Computed values

Compound  Symmetry  System  Theory  Remark  Result
EtCOOH adsorbed on amorphous SiO2 with 4.1 OH per nm²  -  coverage 0.69 per nm², intact  ωB97M-V//r2SCAN+rVV10  the same calculation in r2SCAN+rVV10 missed its lab check; one small patch, and a learned potential made the glass; the surface is metastable, as it has a lower form  adsorption energy (negative if bound) -1.19 eV
amorphous In-Ga-Zn-O (In:Ga:Zn = 1:2:1)  -  In atom (neighbours O at 2.07, 2.11, 2.21, 2.23 and 2.28 Å; nearest metal Ga at 2.98 Å; 3.61 Å from the defect) at an O vacancy holding one H (charge 0; as H on metal; the missing O was bonded to 1 In and 2 Ga; nearest metals Ga at 1.9 Å, In at 2.6 Å, Ga at 2.7 Å, In at 3.0 Å and In at 3.6 Å)  HSE06 on r2SCAN geometries  not checked against measurements; a learned potential made the glass; this method's Ga and In couplings were 30 to 70% too small in two measured radicals; the isotropic part lacks core polarization; this form is never the stable one in HSE06  isotropic ¹¹⁵In hyperfine coupling 39.1 MHz; principal ¹¹⁵In hyperfine value (smallest in size) 36.5 MHz; principal ¹¹⁵In hyperfine value (middle in size) 37.6 MHz; principal ¹¹⁵In hyperfine value (largest in size) 43.1 MHz
bare, unpassivated amorphous InGaZnO4  -  C atom (bonded to 3 H and N; one of 6 alike) of intact adsorbed In(NMe2)3, coverage 0.86 per nm²  HSE06 ΔSCF on r2SCAN+rVV10 geometries  its lab check passed, but had no case like this; one small patch, and a learned potential made the glass  core-level C 1s binding energy (from the vacuum level of the adsorbate-free surface, calibrated to one measured line) 291.47 eV
gaseous Ir(dmae)2⁺  -  singlet, cation of: bis(2-dimethylaminoethoxo)iridium  PBE0-D3(BJ)//ωB97X-D3(BJ)  -  electronic energy of the triplet relative to the singlet 0.41 eV
[Co(H2O)6]²⁺ + CH4N2O ⇌ [Co(CH4N2O)(H2O)5]²⁺ + H2O in water  -  ligand, in any protonation state: urea  ωB97M-V/SMD//B3LYP-D4 with 12 explicit outer waters  this method missed its lab check; the method's mean absolute error on like measurements is 1.8 log units; a structure keeps a stray imaginary mode  log10 of the binding constant at 25 °C 1.9; standard Gibbs energy of reaction at 25 °C -10.8 kJ/mol
exchange reaction MoCl5(g) + BH3(g) → MoHCl4(g) + BH2Cl(g)  -  -  PW6B95-D3(BJ)//ωB97X-D3(BJ)  not checked against measurements  reaction enthalpy at 298 K -41.0 kJ/mol
NiAl  Pm-3m  hydrogen atoms inserted at random interstitial positions, 2.8 per 100 lattice sites  PBEsol  -  shortest distance from H to the nearest H 3.55 Å; shortest distance from H to the nearest Al 2.04 Å; shortest distance from H to the nearest Ni 1.57 Å; shortest distance from Al to the nearest Al 2.80 Å; shortest distance from Al to the nearest Ni 2.41 Å; shortest distance from Ni to the nearest Ni 2.59 Å
amorphous In-Ga-Zn-O (In:Ga:Zn = 4:2:3)  -  O atom (bonded to 3 In and 1 Zn; 3.24 Å from the defect) at interstitial H (charge +1; as a hydroxyl; nearest metals Zn at 2.3 Å, In at 2.4 Å, Ga at 2.5 Å, Zn at 2.7 Å and In at 3.0 Å)  r2SCAN  not checked against measurements; a learned potential made the glass; includes a lasting rearrangement of the glass; without the cell's charged background, about 0.2 eV higher per unit of positive charge; with the core hole its sign may differ  initial-state O 1s binding-energy shift (relative to its element's mean in the defect-free film) -0.09 eV; initial-state O 1s binding-energy shift (relative to the same atom without the defect) -0.24 eV